clean bixbyite In$_{2}$O$_{3}$(111) surface, surface In atom (bonded to 5 O, and to F of the adsorbate; 1.0 Å below the adsorbate-free surface's top heavy atom; one of 4 alike) beside reacted NF3 (split into NO (with O from the slab, on O) and 3 × F (on In)), surface coverage 0.56 nm⁻²
functional: r²SCAN ΔSCF on r²SCAN+rVV10 geometries
remark: its lab check passed, but had no case like this; other products may be lower
In 3d5/2 CLS relative to the substrate component: 0.35 eV
In 3d5/2 BE shift from the substrate line (initial-state part only): 0.15 eV
final-state (screening) contribution to the In 3d5/2 binding energy shift from the substrate line: 0.20 eV

hydroxylated rutile SnO2(110), with 4.7 terminal OH and 4.7 bridging OH per nm², In atom (in CH4InO; bonded to O and C, and to 2 O of the surface) of the adsorbed product of the step O-InMe2* + H2O → O-InMe(OH)* + CH4 (earlier: InMe3 binds at O-H and loses Me as CH4), coverage 0.78 per nm²
functional: HSE06 ΔSCF on r²SCAN+rVV10 geometries
remark: not checked against measurements; the product may have lower forms
In 3d5/2 core-level shift vs. In bonded to 3 C in gas-phase TMIn: 0.23 eV